rhombohedral NbBiLi2O6 [R3, no. 146], +2% biaxial strain in the (10-10) plane, other dimensions held by MACE-MPA-0+D3(BJ) (machine-learned potential) => E(ε) − E(0) 7.156 meV per atom, average in-plane normal stress (+ tensile, − compressive) 4.847 GPa
monoclinic LiKH2O2 [Pm, no. 6], -2% biaxial strain in the (100) plane by SevenNet-l3i5 (machine-learned potential) => E(ε) − E(0) 1.473 meV per atom, average in-plane normal stress (+ tensile, − compressive) -0.934 GPa
rhombohedral HgSr2B2O6 [R-3m, no. 166], -3% biaxial strain in the (0001) plane by DFT-r2SCAN => E(ε) − E(0) 20.27 meV per atom, average in-plane normal stress (+ tensile, − compressive) -8.329 GPa
orthorhombic Ir3Pt2CoFe2 [Pmm2, no. 25], -3% biaxial strain in the (010) plane, other dimensions held by CHGNet 0.3.0 (machine-learned potential) => E(ε) − E(0) 31.30 meV per atom, average in-plane normal stress (+ tensile, − compressive) -13.61 GPa
orthorhombic ZrSi3O8 [Fmm2, no. 42], +3% biaxial strain in the (100) plane by AM05 => E(ε) − E(0) 14.68 meV per atom, average in-plane normal stress (+ tensile, − compressive) 3.831 GPa
CuInPI [I212121], -3% biaxial strain in the (100) plane by PET-OMat-S (machine-learned potential) => E(ε) − E(0) 7.461 meV per atom, average in-plane normal stress (+ tensile, − compressive) -1.474 GPa
trigonal ordered Mg0.5Zn0.5O [P3m1, no. 156], +1% biaxial strain in the (0001) plane by MACE-MPA-0 (machine-learned potential) => E(ε) − E(0) 1.518 meV per atom, average in-plane normal stress (+ tensile, − compressive) 1.946 GPa
hexagonal LaLi4Rb [P6/mmm, no. 191], -3% uniaxial strain along [0001] by MACE-MPA-0 (machine-learned potential) => E(ε) − E(0) 1.336 meV per atom, σ (uniaxial, tension positive) -0.377 GPa
tetragonal Sn4PbSe5 [I4/mmm, no. 139], +1.6% biaxial strain in the (001) plane by PET-MAD-S 1.6 (machine-learned potential) => E(ε) − E(0) 5.327 meV per atom, average in-plane normal stress (+ tensile, − compressive) 1.832 GPa
tetragonal Cu2La2SrO6 [I4/mmm, no. 139], -2% uniaxial strain along [100] by SevenNet-l3i5 (machine-learned potential) => E(ε) − E(0) 3.283 meV per atom, σ (uniaxial, tension positive) -3.948 GPa
2H beta-gallium monoselenide, -2.25% biaxial strain in the (0001) plane by DFT (LDA) => E(ε) − E(0) 9.834 meV per atom, average in-plane normal stress (+ tensile, − compressive) -3.058 GPa
rhombohedral MgB2TiO6 [R-3, no. 148], +0.8% biaxial strain in the (11-20) plane by DFT-PBE => E(ε) − E(0) 0.873 meV per atom, average in-plane normal stress (+ tensile, − compressive) 2.242 GPa